trigonal Zn2Co3Si (P-3m1)
functional: PET-OMat-S (machine-learned potential)
formation energy per atom: -0.24 eV/atom

orthorhombic Nb3SnPb2O9 (Cmmm)
functional: MACE-MPA-0 (machine-learned potential)
incompressibility: 183 GPa